Task: estimate the LC-ωPBE-D3(BJ)/SMD//B3LYP-D4 result for Si-Si bond oxidation in an aqueous medium with ClO⁻ as the oxidant (silicon represented by a Si(SiH3)3-SiH3 cluster) (microsolvated by 3 additional H2O, c(etchant) = 1 mol/L, oxidation in multiple steps) (remark: this method missed its lab check; the change with temperature is unreliable; only the oxidant's O transfer was searched, and its Cl transfer may be much faster).
Answer: lg(k/s⁻¹) per bond from Eyring theory at 80 °C and c(etchant) = 1 mol/L 0.3

Q: What does ωB97M-V/C-PCM//B3LYP-D4 give for Si-C bond cleavage of the SiF3-C6H5 cluster by molecular HF in aqueous solution (pristine or plasma-exposed low-k film model) (plus 3 explicit H2O, etchant conc. 1 M, proceeding associatively) (remark: this method missed its lab check; the change with temperature is unreliable)?
A: The lg(k/s⁻¹) per bond from Eyring theory at 80 °C and c(etchant) = 1 mol/L is -6.4.

Q: What does ωB97M-V/C-PCM//B3LYP-D4 give for Zn-O bond cleavage in Zn(OH)(H2O)2-OZn(OH)(H2O)2 (a cluster model for In, Ga, Zn or Sn oxides such as IGZO or ITO) by aqueous HBr (pathway with the new ligand coordinating to the metal first, 3 additional explicit waters, preformed etchant complex at 1 mol/L) (remark: this method missed its lab check; the change with temperature is unreliable; the metal has fewer neighbors than in many solids, so may react far more easily than its film; the metal may hold too few waters; ωB97M-V's barriers on metals are below measured ones; forms with a further bridge, which can be much lower, were left out)?
A: The lg(k/s⁻¹) per bond from Eyring theory at 80 °C and c(preassociated etchant) = 1 mol/L is 6.5.

Q: What does r²SCAN-D4/SMD//B3LYP-D4 give for the reaction of F⁻ with the SiGe oxide cluster model Ge(OH)3-OSiH3 that breaks the Ge–O bond in aqueous solution (plus 4 explicit H2O, etchant conc. 1 M, proceeding associatively) (remark: this method missed its lab check; the change with temperature is unreliable)?
A: The lg(k/s⁻¹) per bond from Eyring theory at 80 °C and c(etchant) = 1 mol/L is 5.0.

Task: estimate the r²SCAN-D4/SMD//B3LYP-D4 result for the H3O⁺-assisted cleavage of the Si–N bond of Si(NHSiH3)F2-NHSiH3 (a Si3N4 model cluster) by H3PO4 in water (3 extra explicit H2O, [preassociated etchant] = 1 M, associative mechanism) (remark: this method missed its lab check; the change with temperature is unreliable; ωB97M-V's Si-N barriers are far below those from measured etch rates).
Answer: lg(k/s⁻¹) per bond from Eyring theory at 80 °C and c(preassociated etchant) = 1 mol/L 3.6 and lg(k/s⁻¹) per bond from Eyring theory at 160 °C and c(preassociated etchant) = 1 mol/L 3.6

Q: What does LC-ωPBE-D3(BJ)/SMD//B3LYP-D4 give for Ti silicate Ti-O scission by OH⁻ (Ti(OH)3-OSi(OH)3 cluster, aqueous phase) (hydrolysis in 1 M etchant with 3 extra explicit solvent waters) (remark: this method missed its lab check; the change with temperature is unreliable; the vibrations don't confirm a saddle; the metal has fewer neighbors than in many solids, so may react far more easily than its film; the metal may hold too few waters; ωB97M-V's barriers on metals are below measured ones; forms with a further bridge, which can be much lower, were left out)?
A: The lg(k/s⁻¹) per bond from Eyring theory at 80 °C and c(etchant) = 1 mol/L is 7.9.

Q: What does LC-ωPBE-D3(BJ)/SMD//B3LYP-D4 give for Si-C bond breaking by the HF/H3O⁺ pair in the water-solvated Si(OSiH3)2(OH)-CH3 cluster model of a low-dielectric-constant organosilicate (3 extra explicit H2O, [preassociated etchant] = 1 M, associative mechanism) (remark: this method missed its lab check; the change with temperature is unreliable)?
A: The lg(k/s⁻¹) per bond from Eyring theory at 80 °C and c(preassociated etchant) = 1 mol/L is -13.3.

Task: estimate the PBE0-D3(BJ)/SMD//B3LYP-D4 result for Si–Ge bond cleavage in SiH2(GeH3)-GeH3 (a cluster model of SiGe) by OH⁻ in aqueous solution (no additional explicit waters, 1 M etchant, associative pathway) (remark: this method missed its lab check; the change with temperature is unreliable; with so few waters the barrier may be far off; ωB97M-V's barriers for Ge and SiGe are far above those from measured etch rates).
Answer: lg(k/s⁻¹) per bond from Eyring theory at 80 °C and c(etchant) = 1 mol/L 7.5

Task: estimate the LC-ωPBE-D3(BJ)/SMD//B3LYP-D4 result for Si-H oxidation in Si(OSiH3)(SiH3)2-H by H2O2 with HF in water (Si native oxide cluster model) (3 more explicit waters, c(etchant) = 1 mol/L, etchant preassembled, oxidation in multiple steps) (remark: this method missed its lab check; the change with temperature is unreliable).
Answer: lg(k/s⁻¹) per bond from Eyring theory at 80 °C and c(preassociated etchant) = 1 mol/L -7.6

Q: What does PBE0-D3(BJ)/SMD//B3LYP-D4 give for the reaction of H2O2 with YCl2(H2O)–OY(OH)2(H2O) (model compound for Y2O3) in water that cleaves the Y–O linkage but not the reagent's O–O bond (1 M etchant, 3 more waters treated explicitly, bond from the metal to the incoming group forms first) (remark: this method missed its lab check; the change with temperature is unreliable; the metal has fewer neighbors than in many solids, so may react far more easily than its film; the metal may hold too few waters; ωB97M-V's barriers on metals are below measured ones; forms with a further bridge, which can be much lower, were left out)?
A: The lg(k/s⁻¹) per bond from Eyring theory at 80 °C and c(etchant) = 1 mol/L is 7.0.

Task: estimate the ωB97M-V/C-PCM//B3LYP-D4 result for the aqueous cleavage of the Hf-O bond of Hf(OH)3-OTi(OH)3 (a cluster model of doped or mixed HfO2) by HF with H3O⁺ (3 further explicit waters, etchant at 1 mol/L, its parts already together, a path on which the metal first binds the new group) (remark: this method missed its lab check; the change with temperature is unreliable; the metal has fewer neighbors than in many solids, so may react far more easily than its film; the metal may hold too few waters; ωB97M-V's barriers on metals are below measured ones; forms with a further bridge, which can be much lower, were left out).
Answer: lg(k/s⁻¹) per bond from Eyring theory at 80 °C and c(preassociated etchant) = 1 mol/L 0.7

Task: estimate the PBE0-D3(BJ)/SMD//B3LYP-D4 result for the aqueous cleavage of the Al-N bond of AlCl2(H2O)-NHAl(OH)2(H2O) (a cluster model of AlN) by HF (3 further explicit waters, etchant at 1 mol/L, a path on which the metal first binds the new group) (remark: this method missed its lab check; the change with temperature is unreliable; the metal has fewer neighbors than in many solids, so may react far more easily than its film; the metal may hold too few waters; ωB97M-V's barriers on metals are below measured ones; forms with a further bridge, which can be much lower, were left out).
Answer: lg(k/s⁻¹) per bond from Eyring theory at 80 °C and c(etchant) = 1 mol/L 5.6

Task: estimate the PBE0-D3(BJ)/SMD//B3LYP-D4 result for the aqueous cleavage of the Si-C bond of SiF3-C(SiH3)3 (a cluster model of SiC or SiCO) by HF2⁻ (3 further explicit waters, etchant at 1 mol/L, associative path) (remark: this method missed its lab check; the change with temperature is unreliable; rough, as its top isn't a saddle).
Answer: lg(k/s⁻¹) per bond from Eyring theory at 80 °C and c(etchant) = 1 mol/L -1.4

Task: estimate the r²SCAN-D4/SMD//B3LYP-D4 result for the aqueous oxidation of the Ge-H bond of GeH2(GeH3)-H (a cluster model of germanium) by H2O2 with F⁻ (3 further explicit waters, etchant at 1 mol/L, its parts already together, one-step oxidation) (remark: this method missed its lab check; the change with temperature is unreliable; B3LYP-D4 and ωB97M-V disagree, so the saddle may be misplaced; ωB97M-V's barriers for Ge and SiGe are far above those from measured etch rates).
Answer: lg(k/s⁻¹) per bond from Eyring theory at 80 °C and c(preassociated etchant) = 1 mol/L -2.7

Q: What does ωB97M-V/C-PCM//B3LYP-D4 give for the cleavage of the Si–O bond by HF in water for the SiF3-OSi(OH)3 cluster model of SiO2 (no additional explicit waters, 1 M etchant, associative pathway) (remark: this method missed its lab check; the change with temperature is unreliable)?
A: The lg(k/s⁻¹) per bond from Eyring theory at 80 °C and c(etchant) = 1 mol/L is -3.6.

Q: What does LC-ωPBE-D3(BJ)/SMD//B3LYP-D4 give for the aqueous cleavage of the In-O bond of In(OH)2(H2O)-OZn(OH)(H2O)2 (a cluster model of an oxide of In, Ga, Zn or Sn, such as IGZO or ITO) by HF with H3O⁺ (3 further explicit waters, etchant at 1 mol/L, its parts already together, a path on which the metal first binds the new group) (remark: this method missed its lab check; the change with temperature is unreliable; the metal has fewer neighbors than in many solids, so may react far more easily than its film; the metal may hold too few waters; ωB97M-V's barriers on metals are below measured ones; forms with a further bridge, which can be much lower, were left out)?
A: The lg(k/s⁻¹) per bond from Eyring theory at 80 °C and c(preassociated etchant) = 1 mol/L is 6.1.

Q: What does ωB97M-V/C-PCM//B3LYP-D4 give for the aqueous cleavage of the Sn-O bond of Sn(OH)3-OSi(OH)3 (a cluster model of a silicate of Sn) by HF with H3O⁺ (3 further explicit waters, etchant at 1 mol/L, its parts already together, a path on which the metal first binds the new group) (remark: this method missed its lab check; the change with temperature is unreliable; the metal has fewer neighbors than in many solids, so may react far more easily than its film; the metal may hold too few waters; ωB97M-V's barriers on metals are below measured ones; forms with a further bridge, which can be much lower, were left out)?
A: The lg(k/s⁻¹) per bond from Eyring theory at 80 °C and c(preassociated etchant) = 1 mol/L is 3.4.

Task: estimate the LC-ωPBE-D3(BJ)/SMD//B3LYP-D4 result for oxidation by aqueous HO2⁻ of the Si–H bond in silicon modeled as a Si(SiH3)3–H cluster (1 additional explicit water molecule(s), etchant 1 mol/L, stepwise oxidation) (remark: this method missed its lab check; the change with temperature is unreliable; with so few waters the barrier may be far off).
Answer: lg(k/s⁻¹) per bond from Eyring theory at 80 °C and c(etchant) = 1 mol/L -5.1

Q: What does LC-ωPBE-D3(BJ)/SMD//B3LYP-D4 give for the Si–O cleavage reaction Si(CH3)2(OH)–OSiH3 + HF + H3PO4 in water (cluster model of low-k OSG) (3 extra explicit H2O, [preassociated etchant] = 1 M, associative mechanism) (remark: this method missed its lab check; the change with temperature is unreliable)?
A: The lg(k/s⁻¹) per bond from Eyring theory at 80 °C and c(preassociated etchant) = 1 mol/L is 0.2 and the lg(k/s⁻¹) per bond from Eyring theory at 160 °C and c(preassociated etchant) = 1 mol/L is 0.6.

Task: estimate the PBE0-D3(BJ)/SMD//B3LYP-D4 result for the hydrolysis of the Si–Cl bond in Si(SiH3)3–Cl (a cluster model of halogen-etched silicon) in aqueous solution (in neat water with 4 additional explicit waters, associative route) (remark: this method missed its lab check; the change with temperature is unreliable).
Answer: base-10 logarithm of the per-bond Eyring rate (s⁻¹) in neat water at 80 °C 6.5 and base-10 logarithm of the per-bond Eyring rate (s⁻¹) in neat water at 160 °C 6.1

Task: estimate the PBE0-D3(BJ)/SMD//B3LYP-D4 result for acid hydrolysis of the Si-C bond of SiF3-CH2Cl by H3O⁺ in water (cluster model of an as-deposited or plasma-treated low-k film) (plus 3 explicit H2O, etchant conc. 1 M, proceeding associatively) (remark: this method missed its lab check; the change with temperature is unreliable; probably too high, as the hydronium must stay beside the bond).
Answer: lg(k/s⁻¹) per bond from Eyring theory at 80 °C and c(etchant) = 1 mol/L -14.6 and lg(k/s⁻¹) per bond from Eyring theory at 160 °C and c(etchant) = 1 mol/L -11.5

Q: What does r²SCAN-D4/SMD//B3LYP-D4 give for the cleavage of the In–P bond by H2SO4 in water for the In(OH)2(H2O)-PH2 cluster model of InP (pathway with the new ligand coordinating to the metal first, 3 additional explicit waters, preformed etchant complex at 1 mol/L) (remark: this method missed its lab check; the change with temperature is unreliable; the metal has fewer neighbors than in many solids, so may react far more easily than its film; the metal may hold too few waters; ωB97M-V's barriers on metals are below measured ones)?
A: The lg(k/s⁻¹) per bond from Eyring theory at 80 °C and c(preassociated etchant) = 1 mol/L is 1.5 and the lg(k/s⁻¹) per bond from Eyring theory at 160 °C and c(preassociated etchant) = 1 mol/L is 3.4.

Q: What does PBE0-D3(BJ)/SMD//B3LYP-D4 give for Si(OSiH3)(OH)2–OH + H2O (aqueous Si–O cleavage assisted by H3PO4, SiO2 cluster model) (plus 3 explicit H2O, etchant conc. 1 M, proceeding associatively) (remark: this method missed its lab check; the change with temperature is unreliable)?
A: The lg(k/s⁻¹) per bond from Eyring theory at 80 °C and c(etchant) = 1 mol/L is -0.4 and the lg(k/s⁻¹) per bond from Eyring theory at 160 °C and c(etchant) = 1 mol/L is 0.0.

Task: estimate the r²SCAN-D4/SMD//B3LYP-D4 result for the MoO2(OH)-NHMoO2OH + H2O2 reaction (aq, Mo–N cleavage, O–O retained, cluster model of oxidized Mo nitride surface) (1 M etchant, 3 more waters treated explicitly, bond from the metal to the incoming group forms first) (remark: this method missed its lab check; the change with temperature is unreliable; the metal has fewer neighbors than in many solids, so may react far more easily than its film; the metal may hold too few waters; ωB97M-V's barriers on metals are below measured ones; forms with a further bridge, which can be much lower, were left out).
Answer: lg(k/s⁻¹) per bond from Eyring theory at 80 °C and c(etchant) = 1 mol/L 11.9

Task: estimate the ωB97M-V/C-PCM//B3LYP-D4 result for the hydrolysis of the Si–F bond of Si(OH)3-F in water (no additional explicit waters, 1 M etchant, associative pathway) (remark: this method missed its lab check; the change with temperature is unreliable).
Answer: base-10 logarithm of the per-bond Eyring rate (s⁻¹) in neat water at 80 °C -7.6 and base-10 logarithm of the per-bond Eyring rate (s⁻¹) in neat water at 160 °C -4.8

Task: estimate the ωB97M-V/C-PCM//B3LYP-D4 result for HF-mediated Si–N bond cleavage in the Si(OH)3-NHSiH3 cluster model of SiN_x in water (no additional explicit waters, 1 M etchant, associative pathway) (remark: this method missed its lab check; the change with temperature is unreliable; ωB97M-V's Si-N barriers are far below those from measured etch rates).
Answer: lg(k/s⁻¹) per bond from Eyring theory at 80 °C and c(etchant) = 1 mol/L 3.9

Q: What does r²SCAN-D4/SMD//B3LYP-D4 give for Si–Si bond scission by OH⁻ in water for the silicon model cluster SiH(SiH3)2–SiH3 (plus 4 explicit H2O, etchant conc. 1 M, proceeding associatively) (remark: this method missed its lab check; the change with temperature is unreliable)?
A: The lg(k/s⁻¹) per bond from Eyring theory at 80 °C and c(etchant) = 1 mol/L is 1.8.

Q: What does PBE0-D3(BJ)/SMD//B3LYP-D4 give for the aqueous cleavage of the Ge-Ge bond of Ge(OH)2-Ge on an edge of a ten-atom cage cut from germanium and capped with H, as on a (100) face (a cluster model of germanium) by HF2⁻ (plus 3 explicit H2O, etchant conc. 1 M, proceeding associatively) (remark: this method missed its lab check; the change with temperature is unreliable; ωB97M-V's barriers for Ge and SiGe are far above those from measured etch rates)?
A: The lg(k/s⁻¹) per bond from Eyring theory at 80 °C and c(etchant) = 1 mol/L is -5.6.

Q: What does ωB97M-V/C-PCM//B3LYP-D4 give for the SiHF-Si bond along an edge of a ten-atom silicon cage with H caps, as on Si(100), under aqueous H2O2/F⁻ oxidation (3 more explicit waters, c(etchant) = 1 mol/L, etchant preassembled, oxidation in multiple steps) (remark: this method missed its lab check; the change with temperature is unreliable; B3LYP-D4 and ωB97M-V disagree, so the saddle may be misplaced)?
A: The lg(k/s⁻¹) per bond from Eyring theory at 80 °C and c(preassociated etchant) = 1 mol/L is 2.8.

Q: What does r²SCAN-D4/SMD//B3LYP-D4 give for oxidation of the Ge-H bond of GeH(SiH3)2-H (SiGe cluster model) by H2O2(aq) with HF(aq) (concerted oxidation pathway, 3 extra explicit waters, 1 mol L⁻¹ pre-associated etchant) (remark: this method missed its lab check; the change with temperature is unreliable; B3LYP-D4 and ωB97M-V disagree, so the saddle may be misplaced; ωB97M-V's barriers for Ge and SiGe are far above those from measured etch rates)?
A: The lg(k/s⁻¹) per bond from Eyring theory at 80 °C and c(preassociated etchant) = 1 mol/L is -0.4.

Task: estimate the r²SCAN-D4/SMD//B3LYP-D4 result for Ge-H scission in the germanium cluster model GeH2(GeH3)-H by H2O, assisted by H3PO4, in water (1 M etchant, +3 explicit H2O, direct reaction, no adduct formed) (remark: this method missed its lab check; the change with temperature is unreliable; ωB97M-V's barriers for Ge and SiGe are far above those from measured etch rates).
Answer: lg(k/s⁻¹) per bond from Eyring theory at 80 °C and c(etchant) = 1 mol/L -9.2 and lg(k/s⁻¹) per bond from Eyring theory at 160 °C and c(etchant) = 1 mol/L -6.8

Task: estimate the ωB97M-V/C-PCM//B3LYP-D4 result for the aqueous oxidation of the In-Sb bond of InCl2(H2O)-SbH2 (a cluster model of InSb) by H2O2 (3 further explicit waters, etchant at 1 mol/L, multistep oxidation) (remark: this method missed its lab check; the change with temperature is unreliable; the metal has fewer neighbors than in many solids, so may react far more easily than its film; the metal may hold too few waters; ωB97M-V's barriers on metals are below measured ones).
Answer: lg(k/s⁻¹) per bond from Eyring theory at 80 °C and c(etchant) = 1 mol/L -5.4